At the HISS level, a near-interface O vacancy in interface model 3 of SiO2 on Si(001) (layer: amorphous SiO2, distance from interface 1: 4.2 Å, bonded atoms: 2 Si) (remark: one site in one model; the same calculation in HSE06 missed its lab check) shows an effective U for charge state +1 of -2.13 eV.
According to r²SCAN, a C vacancy near the 4H-SiC/nitrided SiO2 interface, polar faces (3.2 Å into the 4H-SiC from interface 2, the C face, (000-1), of 4H-SiC against nitrided SiO2, at a site bonded to 4 Si) (remark: one site in one model; includes a wider rearrangement of the stack; the carrier is trapped on other atoms nearby; involves a charge that breaks a bond of the interface's own; the same calculation in HSE06 missed its lab check) has an effective U for charge state 0 of 1.17 eV and an effective U for charge state -1 of 0.67 eV.
According to r²SCAN, H interstitial near SiO2 on both polar faces of GaN (1.8 Å into amorphous SiO2 from interface 1, Ga face (0001) of GaN against SiO2, bonded to 1 O at charge +1 and to 1 Si at charge -1) (remark: one site in one model; includes a wider rearrangement of the stack; the H stays a proton, with its electrons on the stack's own atoms; its depth differs with its charge; the same calculation in HSE06 missed its lab check) has an effective U for charge state 0 of -1.64 eV.
According to HSE, Ta_Hf point defect close to the interface of amorphous HfO2 on amorphous SiO2 (layer: amorphous HfO2, distance from interface 2: 0.1 Å, bonded atoms: 7 O) (remark: one site in one model; includes a wider rearrangement of the stack; not converged with the cell's size; this method missed its lab check) has an effective U for charge state -1 of 0.91 eV, an effective U for charge state -2 of -0.25 eV and an effective U for charge state -3 of 0.88 eV.
At the r²SCAN level, an As vacancy near the As-terminated In0.5Ga0.5As(001)/Al2O3 interface (1.1 Å into the In0.5Ga0.5As from interface 1, the upper As-terminated (001) face of In0.5Ga0.5As against Al2O3, at a site bonded to 1 Al + 1 Ga + 1 In) (remark: one site in one model; not converged with the cell's size; a charge may be bound only by the small cell; the same calculation in HSE06 missed its lab check) shows an effective U for charge state +1 of 1.06 eV and an effective U for charge state 0 of 0.09 eV.